LAK on r2SCAN geometries gives an O atom (bonded to 2 In and 1 Ga; 2.39 Å from the defect) at an O vacancy (charge +2; the missing O was bonded to 1 In, 1 Ga and 1 Zn; nearest metals Ga at 2.0 Å, Zn at 2.1 Å, In at 2.3 Å, Ga at 2.6 Å and Ga at 3.3 Å) in low-density non-crystalline InGaZnO4 (mass density 5.53 g/cm³) (remark: such values missed their lab check; a learned potential made the glass; includes a lasting rearrangement of the glass) a quadrupole coupling C_Q of ¹⁷O of 5.12 MHz.
HSE06-D3(BJ)//r2SCAN+rVV10 predicts that the reaction Ru(PhEt)(Et-chd) → Ru(PhEt)* + Et-chd (Ru(PhEt)(Et-chd) = (1-ethyl-1,4-cyclohexadiene)(ethylbenzene)ruthenium) at a full inhibitor layer of acetic acid (bound by AcOH + OH* → C2H3O2* + H2O; 3.4 per nm²) on amorphous SiO2 film surface with an areal OH density of 4.1/nm² (surface cell area 1.45 nm²) (remark: not checked against measurements; one patch of a glass that a learned potential made; the slab has a lower form) has a reaction energy (from the separated reactants to the separated products) of 2.24 eV.